Simulation summary

A S dopant on an O site in B-Ta$_{2}$O$_{5}$ (space group C2/c) (Wyckoff position 4e, coordinated by 2 Ta at 1.91 Å on average) was studied in DD-RSH-CAM (remark: this charge state isn't settled), where its distance from the S atom to its nearest neighbour, O (charge +6) equals 1.52 Å, its displacement of the S atom from the lattice site (charge +6) equals 2.11 Å, its distance from the S atom to its nearest neighbour, Ta (charge 0) equals 2.33 Å, its displacement of the S atom from the lattice site (charge 0) equals 0.59 Å, its distance from the S atom to its nearest neighbour, Ta (charge -1) equals 2.31 Å and its displacement of the S atom from the lattice site (charge -1) equals 0.68 Å. A S dopant on an O site in rutile TiO$_{2}$ was studied in HSE06 (remark: this charge state isn't settled), where its distance from the S atom to its nearest neighbour, O (charge +6) equals 1.51 Å, its displacement of the S atom from the lattice site (charge +6) equals 1.64 Å, its distance from the S atom to its nearest neighbour, Ti (charge 0) equals 2.26 Å and its displacement of the S atom from the lattice site (charge 0) equals 0.27 Å.